At the r2SCAN+rVV10 level, ZrO2(100) (Pca21) on top of HfO2(010) (Pbca) shows a separation work of 3.64 J/m2, a shortest interatomic distance across the interface of 2.01 Å and a dipole-induced potential shift at the interface of 0.24 eV.

According to r2SCAN+rVV10, the Cr(110)/O-terminated delafossite-type PtCoO2(0001) interface (remark: this method failed its lab check) has an ideal work of separation (W_sep) of 4.76 J/m2, an interfacial work of adhesion (bounded above by 2γ of the metal) of 4.76 J/m2 and a Young–Dupré contact angle of 59 degrees.

At the r2SCAN+rVV10 level, the Cd(0001)/β-YF3-type YF3(010) interface (remark: this method failed a lab check: a work of adhesion's change between two substrates) shows an ideal work of separation (W_sep) of 0.30 J/m2, an interfacial work of adhesion (bounded above by 2γ of the metal) of 0.30 J/m2 and a Young–Dupré contact angle of 110 degrees.

According to r2SCAN+rVV10, TiSb2(110) (I4/mcm) on top of Fe(100) (Im-3m) has a separation work of 2.43 J/m2, a shortest interatomic distance across the interface of 2.42 Å and a contact potential of 0.79 eV.